(0001)-oriented α-Al₂O₃ with its surface hydroxylated to 15.3 bridging OH per nm², C atom (in C8H10O2Ru; bonded to 2 H, C and Ru; one of 2 alike) of the adsorbed product of the step Ru(dmbd)(CO)3 → Ru(dmbd)(CO)2* + CO (dmbd = 2,3-dimethylbutadiene), coverage 0.73 per nm²
functional: HSE06 ΔSCF on r²SCAN+rVV10 geometries
remark: its lab check passed, but had no case like this; the product may have lower forms
core-level C 1s binding energy (from the vacuum level of the adsorbate-free surface, calibrated to one measured line): 288.42 eV

bare (0001) face of ruthenium, RuO4 adsorbed on a full inhibitor layer of C6H6 (bound by C6H6 → C6H6*; 2.5 per nm²), 1.57 nm² cell
functional: transition-state theory on r²SCAN+rVV10
remark: not checked against measurements; with estimated vibrations
Arrhenius activation energy of molecular desorption (250 °C): 2.16 eV
log10 of the prefactor of molecular desorption in s⁻¹ (250 °C): 17.2
log10 of the rate constant of molecular desorption in s⁻¹ (150 °C): -8.6
log10 of the rate constant of molecular desorption in s⁻¹ (250 °C): -3.6
log10 of the rate constant of molecular desorption in s⁻¹ (350 °C): -0.3